Within HSE06+D3, C2H9N4O4P in Cc, No. 9 is found to have a calculated minimum direct band gap of 6.603 eV.